First-principles data

MACE-MPA-0 (machine-learned potential) run on FePd3Au [Cmcm, orthorhombic] (remark: without LO-TO splitting) finished: top optical phonon = 191 cm⁻¹
DFT-PBEsol run on YGa2 [I41/amd, tetragonal] finished: calculated band gap = 0.0 eV [measured: YGa2 (C32, P6/mmm): band gap = 0 eV (a metal, no gap)]
PET-MAD-S 1.6 (machine-learned potential) run on ZrIrPb [P-62m, hexagonal] finished: bulk modulus = 149 GPa
DFT-PBEsol run on Ag8Zr [I4/mmm] finished: density of states within about 0.2 eV of the Fermi level = 0.643 states/eV per atom
r2SCAN+rVV10+SOC run on AgZnIn2 [R-3m, rhombohedral], +2.4% biaxial strain in the (0001) plane finished: volume = 21 Å³ per atom
SOGGA11 run on CuIn4MnSe8 [R3m, rhombohedral] finished: calculated band gap = 0.0 eV
rev-vdW-DF2 run on ordered ScSbS0.5Te2.5, 2D sheet (remark: doubtful) finished: ionization potential = 5.2 eV
DFT-r2SCAN run on Hf4NbCrN6 [Amm2, orthorhombic] (remark: doubtful: two programs disagree under PBEsol) finished: net moment = 0.3 μB per atom
BLYP run on HfAuSi2 [P4/nmm, tetragonal] finished: density of states within about 0.2 eV of the Fermi level = 0.436 states/eV per atom
rMGGAC run on AgBSi4N4 [P-43m, cubic] finished: hole mass (harmonic mean over directions) = 1.181 m_e
HSEsol run on orthorhombic Cr2B, +3.6% biaxial strain in the (001) plane, other dimensions held finished: density of states within about 0.4 eV of the Fermi level = 0.510 states/eV per atom
optPBE-vdW run on Li2MoS4 [I-42m, tetragonal] finished: mean electron mass = 0.87 electron masses